First-principles data

## OH-terminated α-cristobalite SiO2(101) with 4.9 single Si-OH groups per nm², band of the bend of OH bonded to Si (mixed with the Si-O stretch of OH bonded to Si; the lower in wavenumber of 2 such; one mode per cell) at the reacting site after the step O-H* + SiMe3(OMe) → O-SiMe2(OMe)* + CH4, 1.6 nm² cell
rev-vdW-DF2 results
remark: not checked against measurements; the product may have lower forms
surface-normal component of the infrared intensity per cell: 80 km/mol